DFT results

| crystal | space group | system | theory | remark | result |
|---|---|---|---|---|---|
| ordered Ge$_{3.5}$Si$_{1.5}$C$_2$ | No. 8 | neutral germanium interstitial, 42-atom cell | HISS | - | D(E) averaged from about 0.4 eV below to about 0.4 eV above E$_F$ 0.113 states/eV per atom |
| Au$_2$ScYGe$_2$ | No. 156 | silver substituting for gold (7-fold site), 1 in 8 | HSE06 | doubtful: the average over energy may be far from the value at the Fermi level itself, and can even change the other way | D(E) averaged from about 0.4 eV below to about 0.4 eV above E$_F$ 0.274 states/eV per atom |
| GaPdRhTi | No. 119 | - | AM05 | doubtful: the average over energy may be far from the value at the Fermi level itself, and can even change the other way | D(E) averaged from about 0.4 eV below to about 0.4 eV above E$_F$ 0.607 states/eV per atom |
| YPd5Al | P4/mmm | Ni substituting for Pd (12-fold site), 1 in 20 | HSE12s | - | D(E) averaged from about 0.4 eV below to about 0.4 eV above E$_F$ 0.240 states/eV per atom |
| SnSi4C3Ge2 | P3m1 | neutral C-on-Ge antisite (site 1 of 2), 30-atom cell | r2SCAN | - | D(E) averaged from about 0.4 eV below to about 0.4 eV above E$_F$ 0.101 states/eV per atom |
| WVNb | No. 74 | neutral vacancy on the vanadium sublattice, 36-atom cell | PBEsol | - | D(E) averaged from about 0.4 eV below to about 0.4 eV above E$_F$ 0.723 states/eV per atom |
| Au$_3$BaGe | No. 129 | indium substituting for gold (site 1 of 3), 16.7% In | LDA | - | D(E) averaged from about 0.4 eV below to about 0.4 eV above E$_F$ 0.425 states/eV per atom |
| PtIr$_2$ | No. 139 | nickel substituting for platinum, 1 in 9 | r2SCAN | - | D(E) averaged from about 0.4 eV below to about 0.4 eV above E$_F$ 1.116 states/eV per atom; spin polarization around the Fermi energy 0.64 %; largest local spin magnetic moment μ$_{spin}$ 0.964 μ_B |